tetragonal Y$_2$PtIn (P4/mmm, No. 123) by PET-OMat-S (machine-learned potential) → min. optical phonon freq. at Γ (imag. as negative) 64.96 cm⁻¹
orthorhombic SrLa$_7$ (Immm, No. 71) by PET-OMAD-S (machine-learned potential) (remark: doubtful: it relaxed to a cell whose proportions differ from the given one's by over 8%) → min. optical phonon freq. at Γ (imag. as negative) -26.98 cm⁻¹
trigonal CoCuSn$_2$ (P$\bar{3}$m1, No. 164) by PET-OMat-S (machine-learned potential) → min. optical phonon freq. at Γ (imag. as negative) 127.7 cm⁻¹
trigonal MgMn$_2$O$_8$ (P$\bar{3}$m1, No. 164) by PET-OMat-S+D3(BJ) (machine-learned potential) → min. optical phonon freq. at Γ (imag. as negative) -61.40 cm⁻¹
trigonal Mo$_2$Ru$_3$Ni (P3m1, No. 156) by GGA-PBEsol → min. optical phonon freq. at Γ (imag. as negative) 66.95 cm⁻¹
tetragonal LaAuZn$_2$In (I$\bar{4}$m2, No. 119) by GGA-PBEsol → min. optical phonon freq. at Γ (imag. as negative) 64.69 cm⁻¹
monoclinic TiTa$_2$Nb$_6$ (C2/m, No. 12) by GGA-PBEsol → min. optical phonon freq. at Γ (imag. as negative) 86.74 cm⁻¹
MgAc2O4 (I4/mmm) by MACE-MPA-0 (machine-learned potential) → min. optical phonon freq. at Γ (imag. as negative) 55.98 cm⁻¹